Relaxed structures from a DFT study of B on Si's site next to F on C's site in SiC (P63mc); 4H polytype, on the hexagonal site of Si and the quasi-cubic site of C

They can include metastable forms, forms that only their symmetry keeps from distorting, and reference structures, such as a clean host or a free molecule. Many lattices were held, and may come from another functional. Learned potentials proposed many of the starting structures, and made any amorphous part.

A supercell with the defect (1 B, 79 C, 1 F and 79 Si atoms, charge +1, net moment 1 μB), relaxed in HSE06:
160
Lattice="-6.1558 10.6622 0 7.6948 -2.6655 -10.0772 -12.3116 -5.3311 0" pbc="T T T"
Si 0 -5.332 -10.076
Si -4.637 -2.685 -10.055
Si -1.532 -2.679 -10.062
Si 1.543 -2.671 -10.075
Si 4.616 2.662 -10.074
Si -3.08 5.332 -10.074
C -6.163 -5.331 -8.192
C -3.074 -5.325 -8.193
C -7.693 -2.669 -8.182
C -4.624 -2.672 -8.174
C -1.534 -2.664 -8.183
C 1.544 -2.665 -8.183
C 4.62 -2.665 -8.181
C -9.234 -0.004 -8.189
C -6.154 0.004 -8.201
C -3.097 0.01 -8.244
C -0.007 0.004 -8.201
C 3.076 0.001 -8.188
C -10.769 2.669 -8.179
C -7.691 2.669 -8.189
C -4.618 2.664 -8.202
C -1.539 2.663 -8.197
C 1.538 2.667 -8.189
C -6.153 5.335 -8.186
C -3.076 5.336 -8.182
C 0.001 5.334 -8.18
Si -4.619 -6.197 -7.585
Si 0.006 -3.552 -7.553
Si -3.077 -3.55 -7.559
Si -7.69 -0.892 -7.564
Si -4.621 -0.887 -7.57
Si -1.552 -0.88 -7.582
Si 1.535 -0.887 -7.561
Si 4.613 -0.888 -7.555
Si -9.219 1.769 -7.583
Si -6.151 1.776 -7.567
Si -3.084 1.775 -7.575
Si -0.001 1.778 -7.563
Si 3.076 1.777 -7.557
Si -7.691 4.447 -7.564
Si -4.614 4.443 -7.562
Si -1.541 4.442 -7.558
Si 1.539 4.44 -7.558
Si -0.004 7.11 -7.561
Si -6.161 -3.563 -7.542
Si -3.071 7.112 -7.542
C -7.7 -6.215 -5.661
C -9.235 -3.553 -5.662
C -3.072 -3.548 -5.666
C -10.771 -0.887 -5.66
C -7.689 -0.893 -5.665
C -4.617 -0.894 -5.67
C -1.546 -0.882 -5.681
C 1.535 -0.885 -5.666
C -9.212 1.771 -5.671
C -6.147 1.775 -5.669
C -3.077 1.774 -5.676
C -0.001 1.778 -5.668
C -7.688 4.446 -5.666
C -4.607 4.446 -5.662
C -1.533 4.446 -5.662
C -10.768 4.468 -5.682
C -6.147 7.112 -5.66
C -6.156 -3.578 -5.639
C -12.293 1.792 -5.626
C -3.052 7.122 -5.637
Si -10.735 2.694 -5.258
Si -7.668 2.671 -5.059
Si -9.217 5.35 -5.056
Si -6.175 -5.357 -4.998
Si -7.691 -2.675 -5.038
Si -4.618 -2.673 -5.037
Si -1.532 -2.656 -5.048
Si -12.305 -0.006 -5.034
Si -9.227 -0.016 -5.046
Si -6.15 -0.003 -5.043
Si -3.081 -0.002 -5.045
Si -0.005 0.002 -5.047
Si 3.071 0.005 -5.038
Si -13.832 2.703 -4.986
Si -4.606 2.668 -5.046
Si -1.539 2.663 -5.045
Si 1.538 2.662 -5.04
Si -6.143 5.337 -5.042
Si -3.066 5.341 -5.031
Si -4.607 8.003 -5.036
F -10.479 2.968 -3.451
C -12.338 -0.024 -3.151
C -9.206 -0.035 -3.158
C -6.152 -0.006 -3.151
C -3.085 -0.015 -3.154
C -0.007 -0.001 -3.154
C -7.679 2.657 -3.164
C -4.605 2.666 -3.154
C -1.549 2.65 -3.154
C -6.148 5.334 -3.15
C -9.223 5.354 -3.161
C -7.689 8.005 -3.156
C -9.246 -5.328 -3.148
C -10.777 -2.67 -3.15
C -7.681 -2.691 -3.149
C -4.626 -2.699 -3.147
C -13.756 2.754 -3.079
C -12.337 5.193 -3.087
C -3.055 5.354 -3.142
C -4.607 7.999 -3.147
Si -7.704 -4.461 -2.51
Si -10.782 -4.445 -2.521
Si -12.326 -1.803 -2.516
Si -9.222 -1.814 -2.516
Si -6.152 -1.789 -2.518
Si -3.085 -1.791 -2.52
Si -13.828 0.935 -2.496
Si -7.685 0.874 -2.514
Si -4.612 0.885 -2.52
Si -1.548 0.876 -2.522
Si -15.389 3.568 -2.507
Si -6.126 3.56 -2.52
Si -3.067 3.565 -2.52
Si -9.065 3.655 -2.507
Si -10.805 6.178 -2.502
Si -7.675 6.245 -2.521
Si -4.604 6.225 -2.517
Si -6.15 8.891 -2.52
Si -10.773 0.632 -2.43
B -12.698 3.77 -2.365
C -12.367 3.579 -0.765
C -9.251 3.548 -0.672
C -10.777 -4.443 -0.623
C -12.318 -1.785 -0.622
C -9.232 -1.78 -0.624
C -6.155 -1.779 -0.622
C -13.849 0.886 -0.609
C -10.782 0.862 -0.596
C -7.696 0.883 -0.624
C -4.616 0.887 -0.622
C -1.543 0.884 -0.623
C -15.404 3.556 -0.617
C -6.159 3.552 -0.627
C -3.08 3.555 -0.624
C -13.859 6.226 -0.62
C -10.775 6.219 -0.616
C -7.695 6.22 -0.625
C -4.616 6.218 -0.621
C -9.236 8.882 -0.622
C -6.16 8.885 -0.621
Si -10.826 2.676 -0.082
Si -10.774 -2.667 -0.006
Si -3.08 -0.004 -0.001
Si -0.004 -0.001 -0.005
Si -13.858 2.669 -0.018
Si -7.696 2.655 -0.009
Si -4.617 2.663 -0.001
Si -1.549 2.66 -0.004
Si -15.394 5.332 -0.002
Si -12.322 5.328 -0.02
Si -9.241 5.34 -0.005
Si -6.155 5.331 -0.001
Si -7.698 7.999 0.001
Si -4.623 7.994 -0.003
